First-principles data

K2CN2 in C2/m, (100) face, 8.1 Å thick | DFT-r2SCAN | surface energy γ 0.55 J/m^2
NbVB in I4/mmm, (100) face, 9.9 Å thick | SCAN+rVV10 (remark: doubtful: it includes the strain energy of another functional's geometry) | surface energy γ 3.64 J/m^2
HfNiGa in P-62m, (10-10) face, 17.6 Å thick | PET-MAD-S 1.6 (machine-learned potential) | surface energy γ 2.37 J/m^2
ScTiIrNi in F-43m, (110) face, 6.6 Å thick | HISS+SOC (remark: doubtful: it includes the strain energy of another functional's geometry) | surface energy γ 1.72 J/m^2